When Sr2Hf2ZrO8 [C2/m] is calculated with rVV10 (remark: doubtful: it includes the strain energy of another functional's geometry), the mixing energy relative to Sr₂Hf₃O₈ and Sr₂Zr₃O₈ in the C2/m structure is 2.998 meV per atom.